DFT results

Q: What does r2SCAN+SOC give for tetragonal magnesium yttrium aluminum nitride (MgY$_{2}$AlN) [P4/mmm, #123]?
A: The electronic density of states near the Fermi level (within about 0.4 eV) is 0.178 states/eV per atom.

Q: What does SCAN+rVV10 give for monoclinic Y$_{3}$Ru$_{3}$Ga$_{8}$ intermetallic [C2/m, #12]?
A: The electronic density of states near the Fermi level (within about 0.4 eV) is 0.492 states/eV per atom.

Task: estimate the HISS result for the monoclinic potassium tetraiodoaurate (001) surface [P2$_{1}$/c, #14] (film thickness 13.5 Å).
Answer: theoretical band gap E$_{g}$ 1.59 eV

Task: estimate the HSEsol result for neutral oxygen at an interstitial site in hexagonal strontium calcium antimonide (Sr$_{3}$Ca$_{2}$Sb$_{3}$) [P6$_{3}$/mcm, #193] (32-atom supercell).
Answer: electronic density of states near the Fermi level (within about 0.4 eV) 0.184 states/eV per atom

Q: What does PET-OMAD-S (machine-learned potential) give for germanium on the silicon site in hexagonal zirconium cobalt silicide (ZrCo$_{3}$Si$_{2}$) [P6/mmm, #191] (1 out of 12)?
A: The substitutional energy is 0.95 eV.

Q: What does HISS give for a sheet of Sn2GeS2Se4 [C2/m] (1 layer)?
A: The ionisation energy is 6.75 eV.

Q: What does r2SCAN+rVV10 give for a 2D form of 4Ha-tantalum diselenide (3-layer slab)?
A: The theoretical band gap E$_{g}$ is 0.00 eV.
In the lab, bulk TaSe2 (2H, P63/mmc) shows a band gap of 0 eV (a metal, no gap).

Q: What does HSE06 give for the tetragonal Si$_{4}$CGe$_{3}$ (100) surface [I$\bar{4}$2m, #121] (film thickness 7.9 Å)?
A: The EA is 4.74 eV.